{"formula": "CuAl4InO8", "sg": "R3m, #160", "xc": "HSEsol", "calculated lowest direct band-gap energy E_dir [eV]": 2.229, "VRH shear modulus G [GPa]": 93.53, "VRH Young's modulus [GPa]": 242.6, "C11 [GPa]": 317.9, "C12 [GPa]": 126.6, "C13 [GPa]": 124.8}